r²SCAN run on BiS3Sc (R3c) finished: elastic stiffness C11 = 100 GPa, elastic stiffness C12 = 54.3 GPa, elastic stiffness C13 = 44.5 GPa, elastic stiffness C33 = 84.0 GPa, elastic stiffness C44 = 31.6 GPa, elastic stiffness C14 = -1.4 GPa